W(110) (clean surface), (cyclopentadienyl)tris(dimethylamido)hafnium adsorbed on a full inhibitor layer of ethanol (bound by EtOH → C2H5O* + ½ H2; 6.7 per nm²), 1.48 nm² surface unit cell by optB88-vdW//r2SCAN+rVV10 (remark: not checked against measurements) -> molecular adsorption energy (negative if bound) -0.97 eV
wurtzite-structure GaN containing 8.33 at.% magnesium and 8.33 at.% titanium relative to total cations, (0001) film, equibiaxial strain 0%, one SQS realization, cell contents Ga40Mg4Ti4N48 by r2SCAN meta-GGA (remark: not checked against measurements) -> longitudinal sound speed along c at open circuit 7.86 km/s
amorphous In-Zn oxide (In:Zn = 1:1), O atom (neighbours In at 2.09 Å (which has 5 O), In at 2.19 Å (6 O), In at 2.28 Å (6 O), In at 2.34 Å (5 O); 2.37 Å from the defect) at an O vacancy (charge +2; the missing O was bonded to 3 In and 1 Zn; nearest metals Zn at 2.1 Å, In at 2.2 Å, In at 2.5 Å, In at 2.7 Å and Zn at 3.4 Å), 1 eV broadening, energy scale calibrated to ZnO's measured peak by LAK with a full core hole on r2SCAN geometries (remark: not checked against measurements; a learned potential made the glass) -> peak cross-section of the O K-edge absorption (1st of 4 peaks) 1.07 Mb, peak cross-section of the O K-edge absorption (2nd of 4 peaks) 0.68 Mb, peak cross-section of the O K-edge absorption (3rd of 4 peaks) 0.65 Mb, peak cross-section of the O K-edge absorption (4th of 4 peaks) 0.38 Mb
the gas-phase dissociative electron attachment e⁻ + CHF2Br → CF2Br + H⁻ by PBE0-D3(BJ)//ωB97X-D3(BJ) (remark: not checked against measurements) -> thermochemical threshold energy at 0 K 3.50 eV
aqueous cleavage of the Si-O bond of SiF3-OAs(OH)2 (a cluster model of arsenic-doped oxide) by acid hydrolysis with H3O⁺, with 3 extra explicit water molecules and 1 M etchant, via an associative route by LC-ωPBE-D3(BJ)/SMD//B3LYP-D4 (remark: this method missed its lab check; the change with temperature is unreliable; probably too high, as the hydronium must stay beside the bond) -> log10 of the Eyring rate per bond in s⁻¹ (80 °C, 1 mol/L of etchant) 2.6, log10 of the Eyring rate per bond in s⁻¹ (160 °C, 1 mol/L of etchant) 2.3
a-In-Ga-Zn-O (In:Ga:Zn = 3:2:1) containing an H_i defect, charge: -1, species: hydroxyl, metal neighbors of O: Ga 1.94 Å, Zn 2.08 Å, In 2.36 Å, H to next O: 1.52 Å by r2SCAN meta-GGA (remark: a learned potential made the glass; this method's wavenumbers just missed their lab check) -> harmonic O-H stretch wavenumber 2652 cm-1, O-H bond length 1.019 Å, Bader charge of H 0.63 e
polar o-ZrO2 with 6.25% of the cations replaced by Sc and 1.56% of the O sites left vacant as compensation, biaxially strained (-3%) (111) film, one Zr30Sc2O63 special quasi-random supercell, monodomain state, direction 1 the long axis and direction 3 the polar axis, with P measured from fluorite by r2SCAN+rVV10 -> clamped-ion piezoelectric constant e33 0.63 C/m², internal-strain part of the piezoelectric constant e33 -3.10 C/m², clamped-ion elastic constant C33 453 GPa
N2H4 on alpha-cristobalite SiO2(101) bearing 4.9 surface Si-CH3 groups per nm², 0.61 intact molecules per nm² by r2SCAN+rVV10 -> net Bader charge on the adsorbate 0.01 e, vacuum level shift on adsorption 0.24 eV
RuAl [Pm-3m], suspended (110)-oriented film, 1.05 nm in thickness,, 5 layers of atoms, upper face decorated with ordered oxygen adatoms (7.9 nm⁻²), J ∥ [1-10], T = 300 K by PBEsol on rescaled r2SCAN geometries (remark: not checked against measurements; functionals differ widely on its moments) -> ballistic conductance per width 10.7 G₀/nm, ballistic conductance per cross-sectional area 0.791 ×10¹⁵ S/m², ratio to the bulk's ballistic conductance per area 0.577, ratio to the bulk's conductivity (at the same constant relaxation time) 0.351, ratio to the clean film's ballistic conductance (along the same crystal direction) 0.857
monoclinic Ga2O3, gallium-site manganese (MnGa), 6-fold O-coordinated Ga site, mean distance 2.00 Å, total magnetic moment 4 μB for q = 0 and 5 μB for q = -1 by HISS -> mass-weighted displacement ΔQ between the charge states (0/-1) 2.33 amu^½ Å, largest displacement of an atom between the charge states (0/-1) 0.22 Å
ZnO [P63mc], wurtzite structure, in tension along [2-1-10], other stresses relaxed by DFT (PBEsol) -> true tensile stress (at 15% tensile strain) 15.2 GPa, true tensile stress (at 17.5% tensile strain) 16.1 GPa, true tensile stress (at 20% tensile strain) 15.6 GPa
OH-terminated amorphous Al2O3 (7.2 OH nm⁻²), CF3C2H4SH adsorbed, 1.11 nm² surface unit cell by transition-state theory on HSE06-D3(BJ)//r2SCAN+rVV10 (remark: not checked against measurements; one patch of a glass that a learned potential made; the slab has a lower form) -> Arrhenius activation energy of molecular desorption (250 °C) 0.86 eV, log10 of the rate constant of molecular desorption in s⁻¹ (150 °C) 7.7, log10 of the rate constant of molecular desorption in s⁻¹ (250 °C) 9.7, log10 of the rate constant of molecular desorption in s⁻¹ (350 °C) 11.0, log10 of the rate constant of molecular desorption in s⁻¹ (450 °C) 12.0
SiH3(NMe2) adsorbed on bare amorphous InGaZnO4, 0.86 intact molecules per nm² by r2SCAN+rVV10 (remark: one small patch, and a learned potential made the glass; at best metastable, as a reacted form is lower in r2SCAN+rVV10) -> deformation energy of the surface 0.85 eV, deformation energy of the adsorbate 1.93 eV, interaction energy of the deformed adsorbate and surface -5.01 eV, nonlocal dispersion term of the adsorption energy -0.45 eV
clean TiN(100) surface, reaction MoO2Cl2 → MoO2Cl* + Cl* at a full inhibitor layer of hexafluoroacetylacetone (enol) (bound by Hhfac → C5HO2F6* + ½ H2; 2.8 per nm²), 1.78 nm² supercell, gas pressure 10 Pa by transition-state theory on optB88-vdW//r2SCAN+rVV10 (remark: not checked against measurements; an unconfirmed saddle; with estimated vibrations) -> log10 of the reverse rate constant in s⁻¹ (400 °C) 11.4
monoclinic HfO2 [P21/c], carbon–vacancy defect pair (CO–VO), charge -1, spin 1/2, on the O site with 4 Hf at a mean 2.20 Å and the O site with 3 Hf at a mean 2.08 Å, about C1 symmetry, nucleus: Hf with 7 O at 2.05 to 2.26 Å, 3.37 Å from the atom with the most spin by HSE06 hybrid DFT -> net spin on the atom (in its Voronoi cell) 0.006 electrons, net s spin on the atom (in its PAW sphere) 0.001 electrons, net d spin on the atom (in its PAW sphere) 0.005 electrons
amorphous InGaZnO_x (In/Ga/Zn molar ratio 5/1/3), O atom (bonded to 1 In, 1 Ga and 2 Zn at 1.86 to 2.35 Å) (the lower in coupling of 2 such), non-defective cell, melt-quench realization 1 by HSE06 on r2SCAN geometries (remark: such values missed their lab check; a learned potential made the glass) -> quadrupole coupling C_Q of ¹⁷O -1.43 MHz